Task: estimate the B2GP-PLYP-D3(BJ)//ωB97X-D3(BJ) result for the gas-phase dissociative electron attachment e⁻ + SiF3(dmae) → SiF3⁻ + dmae (dmae: 2-dimethylaminoethoxo) (remark: not checked against measurements).
Answer: E_th (thermochemical, 0 K) 3.32 eV

Q: What does r2SCAN+rVV10 give for the etch step *MoO2 + *O → MoO3(g) (the Mo is an adatom, and takes O from the terrace) on Mo(110) with 0.9 O per nm² on its terrace (1.12 nm² cell) (remark: not checked against measurements)?
A: The E_rxn to the isolated products is 7.58 eV, the energy of reaction to the adsorbed products, desorption energy not included is 0.86 eV and the desorption energy of the volatile product is 6.72 eV.

Q: What does transition-state theory with Eckart tunneling on r2SCAN-D4//ωB97X-D3(BJ) give for the gas-phase reaction Ru(C2H5)Cp(CO)2 + cyclo[OSiH2OSiH2] → Ru(OSiH2OSiH2CH2CH3)Cp(CO)2 (second reactant: a molecular model of a siloxane ring of two Si; surface modeled: silica) (remark: not checked against measurements; part of the path wasn't followed, so the barrier may be higher)?
A: The log₁₀[k_∞(100 °C)/(cm³ molec⁻¹ s⁻¹)] is -41.5, the log₁₀[k_∞(200 °C)/(cm³ molec⁻¹ s⁻¹)] is -35.9, the log₁₀[k_∞(300 °C)/(cm³ molec⁻¹ s⁻¹)] is -32.3 and the log₁₀[k_∞(400 °C)/(cm³ molec⁻¹ s⁻¹)] is -29.7.

Task: estimate the transition-state theory on r2SCAN+rVV10 result for the reaction C8H11O2Si* + H* → C6H6 + C2H6O2Si* at a full inhibitor layer of trimethoxy(phenyl)silane (bound by SiPh(OMe)3 + H* → SiC8H11O2* + CH4O; 2.1 per nm²) on OH-terminated amorphous SiO2 (4.1 OH nm⁻²) (A = 1.45 nm² per cell) (remark: this method missed its lab check on layers' densities and losses; one patch of a glass that a learned potential made; the slab has a lower form).
Answer: Arrhenius activation energy E_a,f of the forward step, T = 250 °C 1.72 eV, decadic logarithm of the prefactor k_0 (in s⁻¹) for the forward step at 250 °C 12.5, common logarithm of the forward-reaction rate coefficient in s⁻¹ at 250 °C -4.1, log k_b (base 10, backward reaction, s⁻¹) at 250 °C -14.5, −k_B d ln k_des/d(1/T) of the gaseous product at 250 °C 0.35 eV and log10 of the pre-exponential of the product desorption step in s⁻¹ at 250 °C 14.9

Task: estimate the r2SCAN+rVV10//rev-vdW-DF2 result for the SiCl overlayer on ZrSi2(021) (Si termination, c < a < b) (in-plane cell area 0.92 nm²) (remark: not checked against measurements).
Answer: adlayer formation energy per adsorbate at 1.1 nm⁻², from SiH4(g), HCl(g) and H2(g) -1.76 eV, adlayer formation energy per adsorbate at 2.2 nm⁻², from SiH4(g), HCl(g) and H2(g) -1.62 eV, adlayer formation energy per adsorbate at 3.3 nm⁻², from SiH4(g), HCl(g) and H2(g) -1.62 eV, adlayer formation energy per adsorbate at 5.5 nm⁻², from SiH4(g), HCl(g) and H2(g) -1.32 eV, adlayer formation energy per adsorbate at 6.6 nm⁻², from SiH4(g), HCl(g) and H2(g) -1.26 eV and adlayer formation energy per adsorbate at 7.6 nm⁻², from SiH4(g), HCl(g) and H2(g) -1.22 eV

Task: estimate the PBE0-D3(BJ)//ωB97X-D3(BJ) result for the gas-phase ion-pair formation e⁻ + TiMeCl3 → TiCl3⁻ + CH3⁺ + e⁻ (remark: not checked against measurements).
Answer: E_th (thermochemical, 0 K) 10.12 eV

Q: What does r2SCAN-D4//ωB97X-D3(BJ) give for gaseous C2H5F (name: fluoroethane)?
A: The adiabatic ionization energy is 11.11 eV.

Task: estimate the r2SCAN meta-GGA result for a nearest-neighbor W_Hf–v_Zr pair in HfZrO4 (Pc, #7) (chemically ordered alloy, most stable configuration at every charge state) (remark: not checked against measurements).
Answer: Ω_rel for q = -2 with E_F at the valence-band maximum 5.6 Å3, V_rel (q = -2, E_F = CBM) 1.4 Å3, strain derivative of the defect formation energy, dE_f/dε, for biaxial tension in the (001) plane, q = -2, E_F at the VBM -58 meV/% and strain derivative of the defect formation energy under uniaxial tension along [100], charge state -2, Fermi level at the VBM -23 meV/%

Q: What does HSE06 + Boltzmann transport with a constant relaxation time give for Nb5Sb4 (I4/m) (r2SCAN structure) (remark: the same calculation in r2SCAN missed its lab check on Hall coefficients for a constant mean free path)?
A: The ordinary Hall effect (OHE) coefficient in a weak a-axis magnetic field at 295 K (negative for electrons) is -1.38 ×10⁻¹⁰ m³/C, the ordinary weak-field Hall coefficient at 295 K with the field along the c axis (negative for electron-like carriers) is -16.3 ×10⁻¹⁰ m³/C and the 295 K ordinary Hall coeff. (low field, avg. over directions, − for electrons, + for holes) is -6.36 ×10⁻¹⁰ m³/C.

Task: estimate the ωB97X-D3(BJ) result for the transition state of the gas-phase silylation Ta((CH3)3CN)(N(CH3)2)3 + SiH4 → Ta((CH3)3CN)(N(CH3)2)2(SiH3) + HN(CH3)2 (reaction path with 2S+1 = 1).
Answer: magnitude of the imaginary wavenumber 830 cm-1 and Hirshfeld group charge Q of the atoms originating from the first reactant 0.37 e

Task: estimate the harmonic transition-state theory on RPBE//rev-vdW-DF2 result for the reaction Ti(CH3CH(CH3)O)(NH)* → Ti(NH)* + CH3CH(CH3)O* on N/Ti-terminated TiN(100).
Answer: log10(k_f/s⁻¹) at 200 °C -11.1, log10(k_f/s⁻¹) at 300 °C -6.9, log10(k_f/s⁻¹) at 400 °C -4.0 and log10 of the reverse rate coefficient in s⁻¹ per surface site at 300 °C, for unit coverages of the reacting species 4.8

Task: estimate the rev-vdW-DF2//r2SCAN+rVV10 result for the reaction Al(OCH3)* + F* + Si(CH3)3(OCH3)(g) → Al(OCH3)2* + SiF(CH3)3(g) at a top Al atom (originally bonded to 3 F and 3 O) on fluorinated α-Al2O3(0001), with 10.2 F per nm² (in a rebuilt form of the surface, 1.37 nm² cell) (remark: not checked against measurements; the starting site has a lower form; the surface has many rebuilt forms, and lower ones may exist).
Answer: ΔE_rxn for the ligand-uptake step -0.65 eV

Task: estimate the harmonic transition-state theory on optB88-vdW//rev-vdW-DF2 result for the reaction Cu(iPr-amd)* → Cu* + iPr-amd* on Al-terminated θ-CuAl2(001) precovered with 21.9 Cu per nm² (1.83 nm² cell, iPr-amd: N,N'-diisopropylacetamidinate) (remark: the same calculation in rev-vdW-DF2 missed its lab check on clean surfaces' barriers; the surface itself rearranges; the layer rearranges into a lower form than its reference; the saddle has no imaginary mode on a rigid slab; counts from the reactant's rearranged layer; the layer is metastable; may be too fast, as any rise to the separated fragments isn't counted).
Answer: log10(k_f/s⁻¹) at 200 °C 10.7, log10(k_f/s⁻¹) at 300 °C 11.0 and log10(k_f/s⁻¹) at 400 °C 11.2

Q: What does r2SCAN meta-GGA give for Co on Nb's site in Nb (Im-3m)?
A: The m_loc (solute) is 1.4 Bohr magnetons and the change in total magnetic moment due to the defect is 0.3 Bohr magnetons.

Q: What does rev-vdW-DF2 give for CHC(CH)N adspecies on the Si termination of CoSi2(111)?
A: The shortest adsorbate-to-substrate C–Si bond distance is 1.85 Å, the shortest adsorbate-to-substrate C–Co bond distance is 2.15 Å, the shortest adsorbate-to-substrate N–Si bond distance is 1.77 Å, the shortest adsorbate-to-substrate N–Co bond distance is 1.99 Å, the d(C–H) in the adsorbate is 1.09 Å and the largest C-C bond length inside the adsorbate is 1.50 Å.

Q: What does r2SCAN meta-GGA give for an O atom (bonded to 4 Zn at 1.91 to 2.13 Å) in amorphous oxide of In and Zn in the atomic ratio 1:5 (defect-free quenched configuration #2) (remark: such values missed their lab check; a learned potential made the glass)?
A: The ¹⁷O quadrupolar coupling constant C_Q is 2.86 MHz and the EFG tensor asymmetry is 0.89.

Q: What does scalar-relativistic Hartree-Fock give for an isolated pair of neutral N and Sr atoms (lowest electronic state found, head-on collision, by centre-of-mass energy) (remark: not checked against measurements)?
A: The turning-point distance for a collision energy of 1000 eV is 0.412 Å and the turning-point distance for a collision energy of 3000 eV is 0.2637 Å.

Task: estimate the r2SCAN+rVV10 on r2SCAN geometries result for cleavage fracture on a (111) plane decorated with Cu_Ag substitutional defects in Ag (Fm-3m, #225) (Γ_Cu = 3.42 nm⁻² (1 per 4 primitive 2D cells), cell charge q = 0, cleaved between atomic planes spaced by 2.37 Å) (remark: the same calculation in r2SCAN missed its lab check).
Answer: segregation energy per Cu atom from the bulk to the relaxed fracture surface (negative for an embrittler) 0.14 eV and relative change in relaxed W_sep vs. the pure crystal 3.3 %

Task: estimate the PBEsol ΔSCF on r2SCAN+rVV10 geometries result for an F atom (bonded to B, and to Al of the surface) of intact adsorbed BF3 on bare (110) face of RuAl (θ = 1.00 nm⁻²) (remark: not checked against measurements).
Answer: F 1s core-level shift (CLS) from F bound to B in gas-phase BF3 after conversion to the vacuum scale by adding the adsorbate-free surface's work function -4.11 eV

Q: What does r2SCAN molecular dynamics give for one impact of a neutral 14 eV Ar atom on graphite(0001) (incident at 45° from the normal, on a line that passes 1.47 Å from C at the top and 0.92 Å from C at the top, slab at 0 K) (remark: one trajectory, not a mean)?
A: The kinetic energy of the remaining atoms at the end of the simulation (176 fs) is 4.32 eV, the increase in potential energy at the end of the 176 fs run is 2.30 eV and the time-integrated power lost through damping to the surrounding solid at the end of the 176 fs trajectory is 1.40 eV.

Task: estimate the r2SCAN+rVV10 result for tetragonal (P42/nmc) HfO2 with Y on 12.5% of the cation sites and compensating vacancies on 3.12% of the O sites, with the dopants clustered on neighbouring sites (fully relaxed Hf28Y4O62 supercell) (remark: this method missed its lab check; the cell is held, and may deform if free; linear only in small fields; functionals disagree widely).
Answer: mean static dielectric constant at fixed strain 49.7, minimum principal static dielectric constant (clamped, constant strain) 20.4, intermediate principal static κ at fixed strain 51.8 and largest principal static dielectric constant at fixed strain 76.8

Q: What does PBEsol ΔSCF on r2SCAN+rVV10 geometries give for a B atom (in BCl2; bonded to 2 Cl, and to F of the surface) of reacted BCl3 (split into BCl2F (with F from the slab, with no bond to the surface) and Cl (on Si)) on (2×1)-reconstructed Si(100) surface with each dimer atom capped by one F (θ = 0.85 nm⁻²) (remark: not checked against measurements; other products may be lower; less sure, as electrons probably drifted into a level that the hole pulls down)?
A: The B 1s core-level shift with respect to B bound to 3 Cl atoms in gaseous BCl3 is -0.17 eV.

Q: What does rev-vdW-DF2 give for Al/Rh-terminated RhAl(110) with adsorbed Al(C2H5)F2 (remark: this method missed its lab check)?
A: The adsorption energy ΔE_ads (exothermic negative) is -1.93 eV and the formation energy referenced to solid Al and gas-phase CH4, HF and H2 is -3.18 eV.

Q: What does LC-ωPBE-D3(BJ)/SMD//B3LYP-D4 give for Si–O bond hydrolysis of the low-k SiCOH model cluster Si(CH3)2(OH)-OSi(OH)3 in liquid water (3 further explicit waters, in pure water, a second alternative to the lowest path found, associative path) (remark: this method missed its lab check)?
A: The Δ‡G at 25 °C (greatest increase from the reactants or any preceding local minimum) is 142.6 kJ/mol.